Simulation summary

α-quartz SiO2(10-10) with 7.6 vicinal silanols per nm², etch step (*O)3Si(OH) + HF(g) + NH3(g) → (*O)2SiF(OH) + *OH + NH3(g) (HF breaking the Si-O back bond, with NH3 as the proton's relay), 1.31 nm² cell; HSE06-D3(BJ)//r2SCAN+rVV10 (remark: r2SCAN+rVV10 missed its lab check on barriers; a better way to the gas may need less; a higher saddle may lie on the way; a proton is already shared or passed in the adsorbed state); overall barrier (largest rise from any state to a later one, desorption included): 2.21 eV
a free-standing (101) film of 8 cation layers cut from polar orthorhombic (Pca21) HfO2, polar axis c, with 1 × (O replaced by 2 Cl) on each face per 36 Å² cell; r2SCAN+rVV10 (remark: not checked against measurements; it may have no barrier to the lower form; only metastable); mean bond length of Cl bound to 1 cation (at the polarization's negative face): 2.36 Å; mean Bader charge of Cl bound to 1 cation (at the polarization's negative face): -0.63 e; mean bond length of O bound to 3 cations (at the polarization's negative face): 2.09 Å; mean Bader charge of O bound to 3 cations (at the polarization's negative face): -1.29 e